{"compound": "EtCOOH adsorbed on TiN(111), with a full layer of O in the places of the next N", "system": "coverage 1.08 per nm², intact", "method": "rev-vdW-DF2", "remark": "an idealized termination; at best metastable, as a reacted form is lower in r2SCAN+rVV10; a bond of the surface opens", "shortest bond from adsorbate O to surface Ti [Å]": 2.00}